Simulation summary

amorphous SiO2 with 4.1×10¹⁴ OH/cm², reaction [C7H5O2]* + Ru(tmm)(CO)3 → [C7H5O2]Ru(tmm)(CO)2* + CO (Ru(tmm)(CO)3 = tricarbonyl(trimethylenemethane)ruthenium) at a full inhibitor layer of benzoic acid (bound by PhCOOH + OH* → C7H5O2* + H2O; 3.4 per nm²), less one molecule per cell,, surface cell area 1.45 nm², p = 10 Pa | transition-state theory on r2SCAN+rVV10 (remark: not checked against measurements; one patch of a glass that a learned potential made; the slab has a lower form; with estimated vibrations) | Arrhenius activation energy for desorption of the gaseous product at 250 °C: 0.09 eV | log10 of the pre-exponential factor for product desorption in s⁻¹ at 250 °C: 13.0 | log10 of the rate coefficient for desorption of the gaseous product in s⁻¹ at 250 °C: 12.1
bare W(110), reaction MoCl5 → MoCl4* + Cl* at a full inhibitor layer of octylphosphonic acid (bound by OctPO3H2 → PC8H18O3* + ½ H2; 5.4 per nm²), less one molecule per cell,, 1.48 nm² cell, gas at 10 Pa | transition-state theory on rev-vdW-DF2//r2SCAN+rVV10 (remark: not checked against measurements; an inhibitor lifts off the surface, over an unknown barrier; from a constrained structure, not a true saddle; includes a rearrangement of the surface; other bonds change too; the adsorbed precursor is ionized, so this holds only at about one per cell; the inhibitors move aside, over an unknown barrier; the reference layer relaxed to a lower form; the top may be a constrained point on the way into the layer; the top may be too high; with estimated vibrations) | log10 of net reaction events per site per second at 250 °C, disregarding competing reactions: -1.9 | log10 of net reaction events per site per second at 400 °C, disregarding competing reactions: -1.7 | log10 of net reaction events per site per second at 550 °C, disregarding competing reactions: -1.6